Computed values

Calculations on Sc2S3 (C2/m) with r²SCAN yield a bulk modulus of 42 GPa.
Calculations on a H interstitial in orthorhombic Br3CsSn (Pnma, no. 62) with a hydrogen-like model (on r2SCAN+rVV10's band mass) (remark: a hydrogen-like estimate) yield an acceptor energy level EA measured from the top of the valence band of 0.00 eV and a deepest defect transition level, from the nearer of the VBM and CBM of 0.00 eV.
Calculations on HoCuZn2O4 (P-3m1) with r²SCAN yield a calculated density of 6.62 g/cm³ and a signed distance to the hull of all other phases (positive above) of 38 meV atom⁻¹.
With r²SCAN, we obtain for F6HgMg2 (P4_2/mnm, no. 136) a net magnetic moment μ of 0.00 μB/atom.